DFT results

Calculations on InCu₇ in Fm-3m, #225 with r2SCAN yield a B_0 of 142 GPa.
With r²SCAN+rVV10, we obtain for Pu₃NpK₃Te₈ in R-3m, #166 a hull distance of 44 meV atom⁻¹, an energy of cohesion of 3.95 eV per atom and a volumetric mass density of 6.05 g/cm³.
Calculations on Sn₄AlMg₃Sr₂ in P-4m2, #115 with r2SCAN yield a lightness in the CIE L*a*b* color space of 77, a colour parameter a* of 2, a b* of -8 and a C* value in CIELAB color space of 8.
With r2SCAN, we obtain for RhRuLa₂B₂N₂ in P-4m2, #115 a real permittivity ε′ at 633 nm of 3.7 and an imaginary permittivity ε″ at 633 nm of 13.
With r2SCAN, we obtain for InY₂B₂ in Cmmm, #65 a hyperbolic bandwidth of 0.00 eV and an average interband dielectric loss factor ε″ over the 800–2500 nm band of 25.
Calculations on Al₅Co₄Fe in P4/mmm, #123 with r2SCAN yield an electric field gradient V_zz at Fe of -4.23 ×10²¹ V/m² and an asymmetry parameter of the electric field gradient at Fe of 0.00.
With r2SCAN, we obtain for IrPtMg₂O₈ in Cmmm, #65 an unscreened plasma frequency of 1.11 eV, an RMS Fermi velocity of 1.16 ×10⁵ m/s, an electrical resistivity times electron MFP of 50.5 ×10⁻¹⁶ Ω m², a minimum plasma frequency of 0.85 eV, a maximum plasma frequency of 1.45 eV and a ρ_0λ along the best axis of 30.9 ×10⁻¹⁶ Ω m².
With r2SCAN, we obtain for NiCo₈Hf₃ in R3m, #160 a D(E_F) of 0.80 per eV per atom.
With r²SCAN+U, we obtain for FeV(PO4)2(OH)2 in P-1 a m_e*[100] of 1.2 mₑ, a m_e* (23° from [011]) of 16 mₑ and a m_e* (12° from [01−1]) of 21 mₑ.
Calculations on CuRh₂Sb in Fm-3m, #225 with r2SCAN yield a real permittivity ε′ at 633 nm of -4.6 and an imaginary permittivity ε″ at 633 nm of 15.
With r²SCAN+U, we obtain for MnLiNaCl₆ in P312, #149 a density-of-states mass of conduction electrons of 5.7 mₑ, a 300 K effective density of conduction-band states N_C of 3.4e+20 per cm³, a CB1–CB2 separation within the CBM spin channel of 0.08 eV, an energy separation to the opposite-spin conduction band minimum of 1.85 eV, a hole mass of 7.9 mₑ and a m_h* (DOS) of 8.4 mₑ.
With r2SCAN, we obtain for SnAl₂Zn₂ in I4/mmm, #139 a Bader partial charge averaged over Zn sites of -0.88 e, a Bader partial charge averaged over Al sites of 0.78 e and a Bader partial charge averaged over Sn sites of 0.21 e.